Computed values

- α-cristobalite SiO2(101) with a single-silanol surface concentration of 4.9 × 10¹⁴ cm⁻², reaction O-H* + SiH2Me2 → O-SiHMe2* + H2 (first ligand exchange), lateral cell size 1.63 nm²: r²SCAN+rVV10 (remark: not checked against measurements) reactant adsorption energy (negative if bound) -0.40 eV, ΔE_rxn (separated reactants → separated products) -1.23 eV, energy of reaction with all products still adsorbed, relative to the isolated reactants -1.27 eV, desorption energy E_des of the gaseous product 0.04 eV